Simulation summary

Ba3NiO4 in R-3c, -1.2% uniaxial strain along [11-20]
functional: rigid-ion Morse (force field)
softest optical mode frequency at q = 0 (negative if unstable): 36.97 cm-1

tetragonal InCu2Rh in P4/mmm, No. 123, [001] axis strained uniaxially by +1.2%
functional: PBEsol
softest optical mode frequency at q = 0 (negative if unstable): 121.8 cm-1